Formula, Case, Functional, Remark, Activation energy of diffusion [eV]
an extra O atom in amorphous MoN, "mean over cells, without zero-point energy", RPBE on rescaled r²SCAN geometries, "not checked against measurements; a most stable site has a host atom moved to another place, and a lower one may have been missed; an unconverged hop may be higher; leaves out a cell with no converged saddle; for H in metallic glasses such barriers are mostly above the measured ones; a learned potential made the glass", 2.17
additional O atom in a-WSi₂, "in one cell, at the highest saddle of the easiest endless path, with nearby atoms Si 1.71, Si 1.77, Si 1.96, W 2.58 Å away, without zero-point energy", RPBE on rescaled r²SCAN geometries, "not checked against measurements; the glass itself settled at a site, which makes this unsure; for H in metallic glasses such barriers are mostly above the measured ones; a learned potential made the glass", 1.87
an extra C atom in amorphous Ta4N5, "mean over cells, without zero-point energy", PBEsol on rescaled r²SCAN geometries, "not checked against measurements; the glass itself settled at a site, which makes this unsure; for H in metallic glasses such barriers are mostly above the measured ones; a learned potential made the glass", 3.11